Computed values

1. MgS2C2O6F6 (R-3), 2D slab, thickness 1 layer: HSE06+D3 energy of cleavage 0.1 J/m^2
2. (100)-oriented ScBiS3 surface (P21/m), thickness t = 12.2 Å: PBEsol calculated Eg 0.9 eV
3. WPtAl (I-4m2), Cd substituting for Al (next to 6 Pt and 6 W), 1 in 8: r2SCAN DOS within ~0.4 eV of EF 0.465 states/eV per atom
4. BiInO3 (Pnma), Tl_In defect, dopant: Tl, 25%: HSE06 calculated largest energy gap near the Fermi level 2.973 eV, calculated electronic gap between occupied and empty levels 2.973 eV
5. Cr5Al (Cmmm): N12 (remark: doubtful) net magnetization 0.4 Bohr magnetons per atom
6. (001)-oriented CdTe surface (P42/mnm), thickness t = 11.5 Å: vdW-DF-cx conduction band minimum below the vacuum level 3.7 eV [experiment: CdTe (zinc blende, F-43m): electron affinity 4.28 eV (300 K)]
7. (010)-oriented FePd6Au5 surface (Cmmm), thickness t = 17.9 Å: HSE06 DOS within ~0.2 eV of EF 0.332 states/eV per atom, near-EF spin polarization -18.47 %, highest spin moment of any atom 3.890 μ_B
8. Sn2Pb19S15Se6 (Cm), far pair: optB86b-vdW (remark: doubtful: it includes the strain energy of another functional's geometry) pair interaction energy (negative = attractive) -0.008 eV
9. ordered Mg0.5Zn1.5AgF5 (Cm): PBEsol static relative permittivity 8
10. (0001)-oriented Mg2Sc2Ag3 surface (R-3m), thickness t = 21.3 Å: HSE06 DOS within ~0.2 eV of EF 0.523 states/eV per atom
11. Pt6Pd2B (Fm-3m), Zn substituting for Pt, 1 in 24: r2SCAN energy of substitution -1.2 eV
12. ordered CdTe0.25S0.5Se0.25 (Cm): LAK (remark: doubtful) mh* (harmonic average over directions) 0.369 mₑ
13. CaCoSi (P4/nmm), Au_Co defect, 1/8 substitution: PBEsol DOS within ~0.4 eV of EF 0.655 states/eV per atom
14. Ni2In2Bi (P3m1), Ni_Bi^× defect, 30 atoms per supercell: HISS DOS within ~0.4 eV of EF 0.337 states/eV per atom
15. (001)-oriented Sc2CrC2 surface (C2/m), thickness t = 5.5 Å: r2SCAN surface energy σ 1.9 J/m^2
16. Y2PdPtGa4Al8 (I4/mmm): PBEsol heat of formation -0.6 eV atom⁻¹
17. Mg2GeO4 (Fddd), V_Mg^× defect, 28-atom host supercell, chemical potentials taken from the elemental phases: PBEsol+D3(BJ) (remark: doubtful: it includes the strain energy of another functional's geometry) formation enthalpy 9.0 eV
18. MnPd14Ga (P4/mmm): r2SCAN DOS within ~0.4 eV of EF 1.038 states/eV per atom, near-EF spin polarization -10.01 %, highest spin moment of any atom 4.124 μ_B
19. LaNi2Al3 (P6/mmm): LDA DOS within ~0.4 eV of EF 0.634 states/eV per atom
20. ordered Ti2PdSi0.5Ge1.5 (Amm2): PET-OMAD-S (machine-learned potential) bulk modulus 142 GPa
21. (11-20)-oriented Sc4Ru2ZnGa surface (R-3m), thickness t = 4.6 Å: r2SCAN vacuum work function 3.2 eV
22. D022 NbAl3 (I4/mmm), Hf substituting for Al (site 1 of 2), 1 in 27: MACE-MPA-0 (machine-learned potential) energy of substitution 1.3 eV
23. IrPd2AgO6 (R3): MS1 calculated Eg 0.0 eV
24. ordered BaIn3.5Al0.5 (P-4m2), In_Al^× defect, 40 atoms per supercell: HSE06 DOS within ~0.4 eV of EF 0.240 states/eV per atom
25. (010)-oriented Y6PSe3S2 surface (C2/m), thickness t = 11.8 Å: r²SCAN+rVV10 surface energy σ 1.2 J/m^2
26. ordered Sc3Hf1.5Ti0.5N4 (Cm): GAM (remark: doubtful: it includes the strain energy of another functional's geometry) heat of formation -1.1 eV atom⁻¹
27. PbSnPo2 (R-3m), (10-10) surface, 8.0 Å film: HISS conduction band minimum below the vacuum level 4.0 eV
28. (110)-oriented YRhPdZn surface (F-43m), thickness t = 4.5 Å: HLE17 DOS within ~0.2 eV of EF 0.482 states/eV per atom
29. (100)-oriented ThCr2Si2-type SrCo2Si2 surface (I4/mmm), thickness t = 7.8 Å: r2SCAN average nearest-neighbor distance 2.338 Å, geometric slab thickness excluding atomic radii 6.087 Å, separation of the closest pair of atoms 2.113 Å
30. Fe2Co3, (0001) film, about 8 Å thick ({111} on the underlying cubic axes): optB88-vdW vacuum work function 4.0 eV
31. Sr2Pt3AuAs4 (P-4m2): PBEsol DOS within ~0.4 eV of EF 0.375 states/eV per atom
32. HfSn2S2Se4 (C2/m), sheet, 1 layer: HSE06+D3 average nearest-neighbor distance 2.623 Å, vertical distance between the top and bottom atoms 3.193 Å, unit-cell edge length a 3.731 Å, unit cell dimension b 19.50 Å